Formula; Symmetry; Theory; Computed bandgap [eV]
MgBeH2F2; C2; HSE06; 6.90